First-principles data

Task: estimate the PET-MAD result for the (100) facet of tetragonal Li₂MnSnO₄ (No. 119).
Answer: E_ads(NH₃, molecular) (MLIP energies and geometries) -1.34 eV